Simulation summary

mTASK run on Cs3Ag3AsP (R3m, no. 160) finished: orientationally averaged effective hole mass (harmonic average) = 1.553 m_0
PBEsol+D3(BJ) run on Sb2SSeI2 (Pm, no. 6), 2D sheet, 1-layer finished: orientationally averaged effective hole mass (harmonic average) = 0.967 m_0
GGA-PBEsol run on Cd2ZnS2Te (Imm2) (remark: doubtful) finished: orientationally averaged effective hole mass (harmonic average) = 0.192 m_0
rSCAN run on K2Pb2AsSb (P3m1, no. 156) finished: orientationally averaged effective hole mass (harmonic average) = 0.398 m_0
rVV10 run on NbSe2Br2 (C2/m, no. 12), 2D sheet, 1-layer (remark: doubtful) finished: orientationally averaged effective hole mass (harmonic average) = 3.184 m_0
LDA run on SnTeS4 (Pmn2_1, no. 31), 2D sheet, 2-layer stack finished: orientationally averaged effective hole mass (harmonic average) = 0.541 m_0
GGA-PBEsol run on BeZnS2 (I-42d, no. 122) finished: orientationally averaged effective hole mass (harmonic average) = 0.593 m_0, Hill shear modulus = 47.54 GPa, VRH Young's modulus = 120.8 GPa, C11 = 132.3 GPa, C12 = 67.59 GPa
SOGGA run on Cs2Pt3Te4 (Fmmm, no. 69) finished: orientationally averaged effective hole mass (harmonic average) = 0.876 m_0